According to SevenNet-0 (machine-learned potential), TiV3In2C2 in P3m1 has a bulk elastic modulus of 142 GPa.
At the HSE06 level, TiTa4Mn5 in P4/mmm shows a bulk elastic modulus of 241 GPa.
According to SevenNet-0 (machine-learned potential), Sr2LaSnO in P4/mmm has a bulk elastic modulus of 51 GPa.
At the PET-OMat-S (machine-learned potential) level, Mg4STe3 in P3m1 shows a bulk elastic modulus of 37 GPa.
At the PBEsol level, GaVS4 in Pnc2 shows a bulk elastic modulus of 89 GPa.
At the PET-OMat-S (machine-learned potential) level, Ta7Ni in I4/mmm shows a bulk elastic modulus of 191 GPa.
According to PET-OMat-S (machine-learned potential), Sn4SbAs2 in Ama2 has a bulk elastic modulus of 29 GPa.
According to r2SCAN, La2CoPtC in P4/mmm (on the lattice of La2CoAuC) has a bulk elastic modulus of 95 GPa.
According to BEEF-vdW, Ca3AsBrCl2 in P4/mmm has a bulk elastic modulus of 35 GPa.
At the r2SCAN level, Cr5Co in Cmmm (remark: doubtful) shows a bulk elastic modulus of 136 GPa.
Experiment gives SrO (Fm-3m) a bulk modulus of 91 GPa (NaCl type, mean cation polyhedral modulus, equals crystal's by symmetry). According to r2SCAN, NaCl-type strontium oxide has a bulk elastic modulus of 94 GPa.
At the HSE06 level, HfFe4Pd in F-43m shows a bulk elastic modulus of 140 GPa.
According to PET-OMat-S (machine-learned potential), Al5HfN6 in C2/m has a bulk elastic modulus of 222 GPa.
According to r2SCAN, Zr2ZnAl in Pmmm has a bulk elastic modulus of 107 GPa.
At the MACE-MPA-0+D3(BJ) (machine-learned potential) level, Cs2NpI6 in Fm-3m shows a bulk elastic modulus of 12 GPa.
According to PBEsol, CaIrInSn in Cmc2_1 (at 2 GPa) has a bulk elastic modulus of 94 GPa.
At the MACE-MPA-0+D3(BJ) (machine-learned potential) level, Cd2Hg3ZnS6 in Cm shows a bulk elastic modulus of 58 GPa.
According to SevenNet-0 (machine-learned potential), Sr2ZrO2Se2 in I4/mmm has a bulk elastic modulus of 66 GPa.
At the PBEsol level, TaMn4Al3 in P4/mmm (remark: doubtful: the cell is unstable against strain in DFT) shows a bulk elastic modulus of 181 GPa.
According to r2SCAN, MnCoP2 in P4/mmm (at 6 GPa) has a bulk elastic modulus of 247 GPa.
At the SevenNet-0 (machine-learned potential) level, Al2SnTe in I-42d shows a bulk elastic modulus of 40 GPa.
According to r2SCAN, CdGaBiSe in R3m has a bulk elastic modulus of 46 GPa.
At the PBEsol level, Cs3PoF in Pm-3m shows a bulk elastic modulus of 17 GPa.
According to SevenNet-0 (machine-learned potential), Mo3Pd in Pm-3n (on the lattice of Nb3Pd) has a bulk elastic modulus of 150 GPa.